According to rigid-ion Morse (force field), SiGeO4 [Cmmm] has a bulk elastic modulus of 295 GPa.